Compound  System  Theory  Remark  Stable defect charge at EF − EV = 0, with EV that of GaAs [e]  Stable charge state for the Fermi level at the GaAs conduction band minimum [e]
near-interface Ga dangling bond with three As back-bonds at HfO2/GaAs(110)  0.9 Å below interface 1 on the GaAs side, top HfO2/GaAs(110) interface  DFT-r2SCAN  one site in one model; shallow levels aren't counted  1  -1